Simulation summary

Crystal, Space group, Case, Method, Remark, Result
InGaSSe, P3m1, "freestanding sheet, 2 layers", rVV10, -, energy of cleavage 0.34 J/m2
Sn6Ge9Si, Cm, "neutral Sn vacancy (site 6 of 6), 32-atom cell, from the pure elements", DFT-PBEsol, doubtful: it relaxed to a cell whose proportions differ from the given one's by over 8%, defect formation energy 1.06 eV